## MgNiRh (Imma)
DFT-r2SCAN results
real part ε1 of the complex permittivity for 633 nm light: -13
absorptive part ε2 of the complex permittivity for 633 nm light: 18

## Fe-W-Al compound Fe₂WAl (Fm3̄m)
DFT-r2SCAN results
CIE L*: 78
a* value: 1
CIELAB b* (+ yellow, − blue): -1
C* value in CIELAB color space: 2

## Zr-Au-Zn compound ZrAuZn₁₁ (C2/m)
DFT-r2SCAN results
Vzz at the Zr nucleus: -1.13 ×10²¹ V/m²
ηQ(Zr): 0.64
Zr quadrupolar coupling constant CQ (absolute value): 4.83 MHz
position of the highest-frequency peak in the zirconium NQR spectrum: 1.36 MHz

## SnGe₂Cl₆ (C2/c)
r2SCAN+rVV10 results
3p orbital population per Cl atom (occupied states): 5.4
centroid of the occupied Cl 3p PDOS (E_VBM = 0): -2.53 eV

## IrSe2F (R3m)
DFT-HSE06 results
calculated minimum direct band gap: 2.45 eV
calculated SOC-corrected band gap: 1.93 eV
calculated minimum direct band gap with spin-orbit coupling: 2.20 eV

## RbY3F10 (Fm-3m)
DFT-r2SCAN results
stiffness coefficient c11: 154 GPa
stiffness coefficient c12: 66.7 GPa
stiffness coefficient c44: 48.8 GPa

## calcium cerium thorium arsenide Ca₃Ce₂ThAs₆ (C2/m)
r2SCAN+rVV10 shifted to the HSE06 gap results
calculated excess of the optical onset over the energy gap: 0.36 eV
direct-transition absorption onset at α = 10 × 10⁴ cm⁻¹: 1.48 eV
absorption coefficient at 589 nm from direct transitions: 48 per μm
limiting efficiency of a 0.5-micrometre-thick solar cell based on the direct absorption spectrum: 21.8 %

## Rb₂SiTe₂S (P1̄)
r2SCAN+rVV10 results
formation energy relative to the convex hull: 10 meV atom⁻¹
E_coh per atom: 3.40 eV/atom
density ρ: 3.62 g/cc
formation enthalpy with spin-orbit coupling: -0.966 eV/atom

## potassium magnesium uranium bromide KMgUBr₆ (P3̄1c)
r2SCAN+U results
Js: 0.11 T

## Y-Pd-Sn compound YPd₂Sn (P2₁/m)
DFT-r2SCAN results
electronic density of states N(EF) with SO coupling: 0.42 per eV per atom

## barium iridium phosphide BaIr₂P₂ (P3₂21)
DFT-r2SCAN results
energy separation between the two highest valence bands: 0.27 eV

## V-Mo-Pd compound V₄Mo₃Pd (P4/mmm)
DFT-r2SCAN results
3d orbital population per V atom (occupied states): 3.8
occupied V 3d band center relative to the Fermi level: -1.97 eV
4d orbital population per Mo atom (occupied states): 5.4
occupied Mo 4d band center relative to the Fermi level: -2.37 eV
4d orbital population per Pd atom (occupied states): 9.1
occupied Pd 4d band center relative to the Fermi level: -4.37 eV